formula  system  functional  remark  result
hexagonal gallium nitride  N-Mn pair (Nᵢ–Mn_{Ga}), charge -1, spin 2, about Cs symmetry  DD-PBE0 on HSE06 geometries  -  total gallium spin population 0.09 electrons; total manganese spin population 3.88 electrons; total nitrogen spin population 0.03 electrons
monoclinic ZrO₂(1̄11) surface, hydroxylated to 2.3 terminal OH nm⁻² and 2.3 bridging OH nm⁻², with 2.3 H₂O nm⁻²  reaction O-H* + Zr(NMe2)4 → O-Zr(NMe2)3* + HNMe2 (first ligand exchange), 1.33 nm² cell  HSE06-D3(BJ)//r2SCAN+rVV10  not checked against measurements; includes a rearrangement after desorption; other bonds change too  product desorption energy -0.28 eV
a single W adatom on Cu(110) under 3% of biaxial tension  -  RPBE  the same calculation in r2SCAN+rVV10 missed its lab check on metal adatoms; the adatom is metastable, as it's lower once it enters or rearranges the surface; functionals disagree on its spin  atomic adsorption energy with respect to the isolated atom (negative means binding) -3.598 eV
clean AlSb (110) facet  neutral Zn atom on Al's site, 1.61 nm² cell  HSE06-D3(BJ)//r2SCAN+rVV10  r2SCAN+rVV10 missed its lab check; its electronic state is in doubt  total-energy difference E_surface layer − E_6th layer -0.60 eV; total-energy difference E_2nd layer − E_6th layer 0.01 eV; ΔE_seg from layer 6 to layer 3, negative when the atom prefers layer 3 -0.05 eV; segregation energy from the sixth to the fourth atomic layer, negative if favourable -0.02 eV
a single Hf adatom at a close-packed step of Ir(100)  -  transition-state theory on PBEsol with r2SCAN+rVV10's prefactor  the same calculation in r2SCAN+rVV10 missed its lab check on barriers  Γ_hop per path for step descent at 25 °C 1.1e-21 s⁻¹; Γ_hop per path for step descent at 100 °C 5.4e-15 s⁻¹; Γ_hop per path for step descent at 250 °C 2.3e-07 s⁻¹; Γ_hop per path for step descent at 400 °C 0.0039 s⁻¹
product complex of the gas-phase oxygen transfer Rh(MeCp) + N2O → RhO(MeCp) + N2  triplet  ωB97X-D3(BJ)  -  S_rel (298 K, 1 bar, separated reactants as zero) -142.0 J/(mol K); Rh–N distance for the extra bond between the two reactants 2.05 Å; MBO(Rh–N) for the additional bond between reactants 1 and 2 0.41; total Hirshfeld charge of the reactant 1 fragment 0.29 e; summed atomic spin populations Σρ_spin of the reactant 1 fragment 1.01
Ru(0001)-p(2×2)-O (θ = 1/4, hcp sites)  O atom (bonded to C and Si, and to Ru of the surface; one of 2 alike) of intact adsorbed Si(nPr)(OMe)3, coverage 0.57 per nm²  RPBE ΔSCF on r2SCAN+rVV10 geometries  not checked against measurements  core-level O 1s binding-energy shift (relative to O bonded to C and Si in gaseous Si(nPr)(OMe)3, after adding the adsorbate-free surface's work function) -0.18 eV
hydroxylated monoclinic HfO₂(1̄11) with terminal and bridging OH densities of 2.3 and 2.3 nm⁻² respectively  band of the bend of CH bonded to two C and Hf (mixed with the bend of OH bonded to two Hf; the 6th highest in wavenumber of 6 such; 7 modes per cell) at the reacting site after the step O-H* + HfCp2Cl2 → O-Hf(C5H5)2Cl* + HCl, 1.3 nm² cell  DFT (PBEsol)  such values missed their lab check in r2SCAN+rVV10; the product may have lower forms  intensity-weighted harmonic frequency ΣI_iω_i/ΣI_i 798 cm-1